Simulation summary

TaWCO (P3m1, No. 156) / GGA-PBEsol / formation enthalpy: -0.5 eV atom⁻¹
tungsten triselenide (P4/ncc, No. 130) / GGA-PBEsol / formation enthalpy: -0.1 eV atom⁻¹
ZrPtSe4 (P2/m, No. 10) / PBE+D3(BJ) / formation enthalpy: -0.8 eV atom⁻¹
KBiNb2O6 (P4/mmm, No. 123) / GGA-PBE / formation enthalpy: -2.1 eV atom⁻¹